Crystal  Space group  System  Method  Result  observed
RhLaGe₃(100) surface  I4mm, #107  6.6 Å film  DFT (PBEsol)  workfunction 4.03 eV  -
gamma-CuI  F-43m  -  DFT (PBE)  lattice parameter along the a axis 6.109 Å  a = 6.051 Å (marshite, sphalerite type, 299 K, X-ray diffraction)
HfN  Immm, #71  -  SCAN  DOS near EF (about ±0.4 eV) 0.286 states/eV per atom  -
In₆TeSe₂S₃  Cm, #8  ultrathin sheet, 2 layers  PBE+D3(BJ)  average nearest-neighbor distance 2.617 Å; thickness between the outermost atoms 13.80 Å; average spacing between adjacent layers 8.306 Å  -